Simulation summary

Within r2SCAN+D3(BJ)-ATM, CaSr2F6 [Immm, #71] is found to have a highest zone-centre vibration of the computed cell of 355.3 cm⁻¹. Within MACE-MPA-0 (machine-learned potential), Zn2Ru3Ta [P4/mmm, #123] is found to have a highest zone-centre vibration of the computed cell of 223.5 cm⁻¹. Within DFT (LDA), beta-NaS is found to have a highest zone-centre vibration of the computed cell of 440.2 cm⁻¹. SrPb3O4 [Cmmm, #65] was studied in DFT-r2SCAN, where its highest zone-centre vibration of the computed cell equals 402.8 cm⁻¹.